compound; symmetry; case; method; remark; electron effective mass m* [m₀]
Tl2Cu2GeTe4; Fmm2; -; HISS; -; 0.31
InSiTe3; P-31m; sheet, 1 ML; GAM; -; 0.35
Ga4Al4TeSe3S4; P3m1; -; rev-vdW-DF2; -; 0.50
Mg4Al3GaS10 (magnesium aluminum gallium sulfide); Cm; -; r2SCAN+D3(BJ); doubtful; 0.38
Pb12S10TeSe; C2/m; -; r2SCAN meta-GGA; doubtful; 0.17
SrV2O6; C2/m; -; HSE06 hybrid DFT; doubtful; 1.90
In4GaP4As; I-4m2; -; vdW-DF2; -; 0.03
Bi2PoSe2; R3m; sheet, 2 ML; r2SCAN+D3(BJ); -; 0.09
RbZnP (rubidium zinc phosphide); P-6m2; -; DFT-LDA; -; 0.10
NaMg2AlS4 (sodium magnesium aluminum sulfide); I-42m; -; OFR2; -; 0.28
K4Ag3AuC8; Fmmm; -; r2SCAN meta-GGA; -; 0.35
GeTeSe; P2_1/c; -; r2SCAN+D3(BJ); -; 0.67